Simulation summary

| compound | case | theory | remark | harmonic frequency ω of the band's lowest-frequency mode [1/cm] | position of the band's highest-lying mode in the harmonic approximation [1/cm] | ν̃_harm (E ⊥ surface) [1/cm] | band position (harmonic, electric vector parallel to the surface) [1/cm] |
|---|---|---|---|---|---|---|---|
| amorphous SiO2 surface carrying 4.1 × 10¹⁴ OH/cm² | band of the Si-O stretch of OH bonded to Si (mixed with the motion of the slab's own bonds; the lower in wavenumber of 2 such; 4 modes per cell) at the reacting site before the step O-H* + Si(nPr)(OMe)3 → O-Si(OMe)3* + C3H8, 1.5 nm² surface cell | r²SCAN+rVV10 | such values missed their lab check in r2SCAN+rVV10; one small patch, and a learned potential made the glass | 917 | 998 | 992 | 952 |